First-principles data

| compound | symmetry | system | theory | remark | result |
|---|---|---|---|---|---|
| amorphous GeSe network | - | one He atom, at the transition state in the bottleneck of one simulation cell, centered 1.94 Å from the nearest atom of the unperturbed glass, shortest contact He···Ge 2.47 Å | r2SCAN+rVV10 | a learned potential made the glass | Bader charge of He -0.05 e; largest displacement of an atom of the glass 0.61 Å; strain energy of the glass 0.24 eV |
| amorphous Y2Si2O7 network | - | one He atom, at one cell's bottleneck, in a ring of 2 Y, 2 Si and 4 O atoms, centred 1.42 Å from the nearest atom of the undisturbed glass, closest contact He to O 2.04 Å, at the transition state | r2SCAN+rVV10 | a learned potential made the glass; bonds of the glass change | Bader charge of He -0.04 e; largest displacement of an atom of the glass 2.15 Å; strain energy of the glass 0.55 eV; strain energy that stays once the gas is removed 0.04 eV |
| WC (tungsten monocarbide) | P-6m2 | interstitial helium diffusion, He at the maximum of the energy profile for [001] diffusion, with 3 C and 6 W as neighbors | DFT (r2SCAN) | - | Bader charge of He -0.18 e; Bader volume of He 2.8 Å³ |
| additional He atom in a-W2N | - | in one cell, at the highest saddle of the easiest endless path, with nearby atoms W 1.85, W 2.04, N 2.27 Å away | DFT (r2SCAN) | a learned potential made the glass | Bader charge of He -0.14 e; rough partial volume of He 6.1 Å³; largest displacement of a host atom (one of W) 0.34 Å |
| amorphous MgSiO3 network | - | one He atom, at one cell's bottleneck, in a ring of 3 Mg, 3 Si and 6 O atoms, centred 1.73 Å from the nearest atom of the undisturbed glass, closest contact He to Mg 1.93 Å, at the transition state | r2SCAN+rVV10 | a learned potential made the glass | Bader charge of He -0.04 e; largest displacement of an atom of the glass 0.33 Å; strain energy of the glass 0.30 eV |
| additional He atom in a-Ti35Si22N43 | - | in one cell, at the highest saddle of the easiest endless path, with nearby atoms Ti 1.93, Ti 2.21, N 2.25 Å away | DFT (r2SCAN) | a learned potential made the glass | Bader charge of He -0.12 e; rough partial volume of He 6.0 Å³; largest displacement of a host atom (one of Si) 0.74 Å |
| W (wolfram) | Pm-3n | one helium atom captured by a single vacancy, energetically most favorable W site, He adjacent to 14 W | DFT (r2SCAN) | - | Bader charge of He -0.11 e; Bader volume of He 5.0 Å³ |